formula  symmetry  system  method  remark  result
low-density amorphous InGaZnO<sub>4</sub> (5.53 g/cm³)  -  H atom (neighbours Zn at 1.71 Å (which has 4 O), In at 1.89 Å (5 O); nearest O at 2.46 and 2.55 Å) at interstitial H (charge -1; as H on metal; nearest metals Zn at 1.7 Å, In at 1.9 Å, Zn at 2.9 Å, In at 2.9 Å and In at 3.4 Å)  r²SCAN  such values missed their lab check, which had only other elements; a learned potential made the glass; usually not the lowest form at this charge  ²H quadrupole coupling constant C_Q 0.044 MHz; quadrupolar asymmetry 0.72
monoclinic HfO2  P21/c  interstitial Cu, charge 0, spin 1/2, about C1 symmetry, nucleus: Cu with 4 O at 1.95 to 2.37 Å and 4 Hf at 2.57 to 2.74 Å, part of the defect and with the most spin  r²SCAN on HSE06 geometries  transition-metal guests' couplings missed their lab check; this charge is never the stable one  ⁶³Cu isotropic hyperfine constant 2088 MHz; ⁶³Cu anisotropic HFCC T with A∥ = A<sub>iso</sub> + 2T 40.7 MHz
FeB-type HfSi  Pnma, no. 62  -  r²SCAN+SOC + Boltzmann transport  the same calculation in r2SCAN missed its lab check  phonon-limited electrical resistivity along a at 373 K 31.7 μΩ·cm; ρ<sub>ph</sub> along the b axis at 373 K 28.2 μΩ·cm; phonon-limited electrical resistivity along c at 373 K 36.8 μΩ·cm; orientationally averaged phonon-limited resistivity at 373 K 31.8 μΩ·cm
MgSiO<sub>3</sub> with an amorphous structure  -  reaction Mg-O + H2O → Mg-OH + H-O of one molecule with one Mg-O bond, at one 3.04 Å bond picked as typical, with the attacked Mg bonded to 5 O, and the leaving O to 2 Si at angles of 77° and 149° to the bond  rev-vdW-DF2 on r²SCAN+rVV10 geometries  the same calculation in r2SCAN+rVV10 missed its lab check on reaction energies; a learned potential made the glass; other bonds change too; the search is unsure in glasses with a metal; the attacked bond doesn't fully break; counted from a lower form of the glass  ΔE<sub>rxn</sub> (vs. free molecule + empty glass, negative = favourable) 0.69 eV
monoclinic Ga<sub>2</sub>O<sub>3</sub>  -  N at an interstitial site (N<sub>i</sub>), net spin moment: 1 μB for charge 0, 0 μB for charge -1, metastable defect configuration for charge -1  HSE  such values missed their lab check  Franck–Condon relaxation energy in charge state 0 after a vertical transition from charge state -1 1.36 eV; Huang–Rhys factor on the q = 0 potential energy surface, starting from the q = -1 structure 41; effective phonon energy at charge 0, 0/-1 configuration coordinate 28 meV; Franck–Condon relaxation energy in charge state -1 after a vertical transition from charge state 0 1.41 eV; Huang–Rhys factor on the q = -1 potential energy surface, starting from the q = 0 structure 37; effective phonon energy at charge -1, 0/-1 configuration coordinate 34 meV
gas-phase dissociative electron attachment e⁻ + TeMe(SH) → Te(SH) + CH3⁻  -  -  r²SCAN-D4//ωB97X-D3(BJ)  not checked against measurements  0 K thermochemical threshold energy 2.08 eV
bare Co(0001)  -  ordered monolayer of the alkyne C14H26 (R-C≡CH → RCC* + ½ H2, R = dodecyl), 3.81 molecules per nm², 1 per cell  optB88-vdW on rev-vdW-DF2 geometries  this kind of calculation missed its lab check; such changes were mostly too negative; noisy by about 0.05 eV  change in work function after coating (Δφ) -1.15 eV
combined attack of HF and H<sub>3</sub>O⁺ on a MoO<sub>2</sub>(OH)-OMoO<sub>2</sub>OH cluster representing MoO<sub>3</sub> with Mo–O bond rupture in aqueous medium  -  reactants plus 3 explicit H2O, preformed etchant complex conc. 1 M, incoming group attaches to the metal first  ωB97M-V/SMD//B3LYP-D4  this method missed its lab check; the change with temperature is unreliable; rough, as its top isn't a saddle; B3LYP-D4 and ωB97M-V disagree, so the saddle may be misplaced; the metal has fewer neighbors than in many solids, so may react far more easily than its film; the metal may hold too few waters; ωB97M-V's barriers on metals are below measured ones; forms with a further bridge, which can be much lower, were left out  largest free energy barrier at 80 °C measured from the reactants or any preceding minimum 48.8 kJ mol⁻¹; common logarithm of the transition-state theory (TST) rate per bond per second with 1 molar pre-associated etchant at 80 °C 5.6